DFT results

## Hf$_3$Zr$_2$Se$_{10}$ [P$\bar{3}$m1, trigonal], neutral hafnium vacancy (site 1 of 2), periodic cell with 45 atoms
PBE+D3(BJ) results
mean outward shift of the defect site's first shell of neighbours: -0.106 Å
largest shift of a host atom: 0.144 Å

## IrRh2Al3 [P-3m1]
MACE-MPA-0 (machine-learned potential) results
bulk modulus: 220 GPa